With GGA-PBEsol, we obtain for the Cd_C defect in zinc-blende SiC (q = +1, 3 unpaired spins) (remark: its small supercell probably lowers the symmetry; from a small supercell, whose images affect the defect strongly) a d_Cd–Si (3 nearest Si) of 2.31 angstrom, a Cd–Si bond-stretching force constant (3 nearest Si neighbours) of 11.4 eV/Å², a separation between cadmium and its 4th closest neighboring silicon atom of 2.32 angstrom and a Cd–Si stretching force constant for the 4th nearest Si atom of 10.6 eV/Å².